Simulation summary

- CrB-type HfAl: LAK (remark: not checked against measurements) total Fermi surface area, summed over both spins 24.4 Å⁻², average carrier speed at the Fermi level 6.28 ×10⁵ m/s, DOS at EF 0.492 states/(eV atom)
- gallium in Cmcm: hybrid DFT (HSE06) (remark: not checked against measurements; the lattice has imaginary phonons at 295 K in one or more functionals) total Fermi surface area, summed over both spins 43.2 Å⁻², average carrier speed at the Fermi level 18.0 ×10⁵ m/s, DOS at EF 0.290 states/(eV atom)
- MgPd5P in P4/mmm: r²SCAN with spin–orbit coupling (remark: not checked against measurements) total Fermi surface area, summed over both spins 16.6 Å⁻², average carrier speed at the Fermi level 6.51 ×10⁵ m/s, DOS at EF 0.255 states/(eV atom)
- LiPd in P6̄m2: DFT (r2SCAN) (remark: not checked against measurements) total Fermi surface area, summed over both spins 25.7 Å⁻², average carrier speed at the Fermi level 9.60 ×10⁵ m/s, DOS at EF 0.257 states/(eV atom)
- CaCu5-type LaCu₅ in P6/mmm: TASK (remark: not checked against measurements) total Fermi surface area, summed over both spins 30.6 Å⁻², average carrier speed at the Fermi level 5.97 ×10⁵ m/s, DOS at EF 0.578 states/(eV atom)
- fcc calcium in Fm3̄m: DFT (r2SCAN) (remark: not checked against measurements) total Fermi surface area, summed over both spins 24.0 Å⁻², average carrier speed at the Fermi level 5.64 ×10⁵ m/s, DOS at EF 1.27 states/(eV atom)
- hexagonal PtPb: r²SCAN with spin–orbit coupling (remark: not checked against measurements) total Fermi surface area, summed over both spins 28.5 Å⁻², average carrier speed at the Fermi level 8.79 ×10⁵ m/s, DOS at EF 0.496 states/(eV atom)
- Ta2N in P-3m1: DFT (PBEsol) (remark: not checked against measurements) total Fermi surface area, summed over both spins 30.1 Å⁻², average carrier speed at the Fermi level 7.82 ×10⁵ m/s, DOS at EF 0.349 states/(eV atom)
- hcp Ru in P63/mmc: DFT (r2SCAN) (remark: not checked against measurements) total Fermi surface area, summed over both spins 66.4 Å⁻², average carrier speed at the Fermi level 7.60 ×10⁵ m/s, DOS at EF 0.770 states/(eV atom)
- YCo₂B₂ in I4/mmm: hybrid DFT (HSE06) (remark: not checked against measurements) total Fermi surface area, summed over both spins 20.1 Å⁻², average carrier speed at the Fermi level 6.79 ×10⁵ m/s, DOS at EF 0.242 states/(eV atom)
- HfOsSi in P6̄2m: TASK (remark: not checked against measurements; the lattice has imaginary phonons at 295 K in one or more functionals) total Fermi surface area, summed over both spins 20.3 Å⁻², average carrier speed at the Fermi level 6.23 ×10⁵ m/s, DOS at EF 0.357 states/(eV atom)
- LuPdAl in P6̄2m: LAK (remark: not checked against measurements; the lattice has imaginary phonons at 295 K in one or more functionals) total Fermi surface area, summed over both spins 25.3 Å⁻², average carrier speed at the Fermi level 5.95 ×10⁵ m/s, DOS at EF 0.548 states/(eV atom)
- CaPd₅ in P6/mmm: DFT (PBEsol) (remark: not checked against measurements) total Fermi surface area, summed over both spins 33.2 Å⁻², average carrier speed at the Fermi level 4.76 ×10⁵ m/s, DOS at EF 0.868 states/(eV atom)
- Heusler ScNi₂In: LAK (remark: not checked against measurements) total Fermi surface area, summed over both spins 33.0 Å⁻², average carrier speed at the Fermi level 5.25 ×10⁵ m/s, DOS at EF 0.597 states/(eV atom)
- Li2RhAl in F-43m: RPBE (remark: not checked against measurements) total Fermi surface area, summed over both spins 30.7 Å⁻², average carrier speed at the Fermi level 8.12 ×10⁵ m/s, DOS at EF 0.335 states/(eV atom)
- dinickel boride in I4/mcm: DFT (PBEsol) (remark: not checked against measurements) total Fermi surface area, summed over both spins 39.7 Å⁻², average carrier speed at the Fermi level 3.91 ×10⁵ m/s, DOS at EF 0.595 states/(eV atom)
- Heusler Cu2HfAl in Fm-3m: RPBE (remark: not checked against measurements) total Fermi surface area, summed over both spins 25.3 Å⁻², average carrier speed at the Fermi level 7.57 ×10⁵ m/s, DOS at EF 0.319 states/(eV atom)
- trinickel silicide in Pm3̄m: LAK (remark: not checked against measurements) total Fermi surface area, summed over both spins 14.0 Å⁻², average carrier speed at the Fermi level 1.93 ×10⁵ m/s, DOS at EF 0.588 states/(eV atom)
- Au in Fm-3m: r²SCAN with spin–orbit coupling (remark: not checked against measurements) total Fermi surface area, summed over both spins 35.8 Å⁻², average carrier speed at the Fermi level 13.7 ×10⁵ m/s, DOS at EF 0.283 states/(eV atom)
- TiAl3-type TaNi₃: DFT (PBEsol) (remark: not checked against measurements) total Fermi surface area, summed over both spins 23.1 Å⁻², average carrier speed at the Fermi level 4.97 ×10⁵ m/s, DOS at EF 0.376 states/(eV atom)
- C54 titanium disilicide in Fddd, a < b < c: DFT (r2SCAN) (remark: not checked against measurements) total Fermi surface area, summed over both spins 25.3 Å⁻², average carrier speed at the Fermi level 7.01 ×10⁵ m/s, DOS at EF 0.356 states/(eV atom)
- Sc₃MgRu₂ in P4/mmm: DFT (PBEsol) (remark: not checked against measurements) total Fermi surface area, summed over both spins 25.6 Å⁻², average carrier speed at the Fermi level 5.29 ×10⁵ m/s, DOS at EF 0.618 states/(eV atom)
- V3B4 in Immm: RPBE (remark: not checked against measurements) total Fermi surface area, summed over both spins 32.6 Å⁻², average carrier speed at the Fermi level 4.34 ×10⁵ m/s, DOS at EF 0.430 states/(eV atom)
- γ-titanium aluminide in P4/mmm: TASK (remark: not checked against measurements) total Fermi surface area, summed over both spins 33.3 Å⁻², average carrier speed at the Fermi level 5.09 ×10⁵ m/s, DOS at EF 0.698 states/(eV atom)